Computed values

According to r2SCAN+rVV10, the reaction O-H* + SiMe3(NHSiMe3) + MeNH2 → O-SiMe3* + SiMe3(NH2) + MeNH2 (first ligand exchange) on α-cristobalite SiO$_2$(101) at a hydroxyl coverage of 4.9 nm⁻² (one OH per silanol Si) (lateral cell size 1.63 nm²) (remark: this method missed its lab check on barriers; a higher saddle may lie on the way; a lower path may exist; the saddle covers only a later part of the step) has an activation energy from the adsorbed state of 0.88 eV, a transition state energy E$_{TS}$ referenced to the non-interacting reactants of -0.90 eV and a maximum rise in energy from any state to a later one on the full reaction and desorption profile of 1.04 eV.